Simulation summary

| formula | symmetry | theory | bare plasma frequency ω<sub>pl</sub> [eV] | root mean square (RMS) electron velocity on the Fermi surface [×10⁵ m/s] | figure of merit ρ<sub>0λ</sub> [×10⁻¹⁶ Ω m²] | lowest plasma frequency ω<sub>p</sub> [eV] | max. plasma freq. [eV] | ρ<sub>0λ</sub> along the best axis [×10⁻¹⁶ Ω m²] |
|---|---|---|---|---|---|---|---|---|
| MgIr2 | P63/mmc | r²SCAN | 4.47 | 4.07 | 11.1 | 4.14 | 4.63 | 10.9 |
| Zn<sub>6</sub>Cu<sub>5</sub>Ir | No. 65 | r²SCAN | 5.58 | 7.03 | 11.9 | 5.06 | 6.12 | 10.0 |